BiAgK₂ in No. 63, (100)-oriented surface, terminated by K over AgBi, from the bulk band edges | HSE06 | EA 1.0 eV
SnZnCu₂S₄ in No. 121, (110)-oriented surface, terminated by Cu₂S₂ over ZnSnS₂ | r²SCAN | electron work function 5.7 eV; vs experiment: SnZnCu2S4 (I-4): work function 4.68 eV (single crystal, slight residual surface contamination, XPS)